HSE06 predicts that the fluorine-vacancy pair (F_N–V_Ga) in GaN (charge +2, spin 3/2, about Cs symmetry, nucleus: Ga with 4 N at 1.93 to 1.94 Å, 1.94 Å from the atom with the most spin, mean of 2 alike) (remark: a state with opposed spins is lower; the ground state is unsure) has a CQ(⁶⁹Ga) of 9.52 MHz, an asymmetry parameter of the electric-field-gradient (EFG) tensor of 0.63, a Voronoi spin population of the atom of -0.002 electrons, a s-projected spin magnetization within the atom's PAW sphere of -0.006 electrons, a p contribution to the site's PAW-sphere spin magnetisation of -0.010 electrons and a d-orbital spin population in the atom's PAW sphere of 0.010 electrons.
PBEsol on HSE06 geometries predicts that lithium replacing zinc (Li_Zn) in ZnGaInO4 (P2/m, No. 10) (Ga and Zn ordered in rows, charge 0, spin 1/2, about C1 symmetry, nucleus: Ga with 5 O at 1.87 to 2.12 Å, 1.91 Å from the atom with the most spin) (remark: the sign means little, as η is near 1) has a CQ(⁶⁹Ga) of -8.39 MHz.
HSE06 predicts that chromium replacing gallium (Cr_Ga) in monoclinic Ga2O3 (charge +2, spin 1/2, on the Ga site with 4 O at a mean 1.84 Å, about Cs symmetry, nucleus: Ga with 6 O at 1.90 to 2.14 Å, 3.33 Å from the atom with the most spin) has a CQ(⁶⁹Ga) of -11.2 MHz, an asymmetry parameter of the electric-field-gradient (EFG) tensor of 0.67, a Voronoi spin population of the atom of 0.002 electrons, a s-projected spin magnetization within the atom's PAW sphere of 0.001 electrons and a p contribution to the site's PAW-sphere spin magnetisation of 0.001 electrons.